Computed values

Crystal  Symmetry  Case  Theory  Result  experimental value
Sn₂P₂TeSe  Imm2, #44  -  MS2  density of states within about 0.2 eV of the Fermi energy 0.422 states/eV per atom  -
intermetallic Hf₅Ni  P4/mmm, #123  on the lattice of Hf5Pd  hybrid DFT (HSE06)  density of states within about 0.2 eV of the Fermi energy 0.791 states/eV per atom  -
FeSi-type manganese monosilicide  -  -  HISS  density of states within about 0.2 eV of the Fermi energy 0.401 states/eV per atom; spin polarization ratio near the Fermi energy -54.74 %; largest atomic spin magnetic moment 3.590 μ_B  ordered moment 0.4 μB (B20, for Mn, approximate, low-temperature helical phase)
AuPd5As  P4/mmm  -  LDA+SOC  density of states within about 0.2 eV of the Fermi energy 0.499 states/eV per atom  -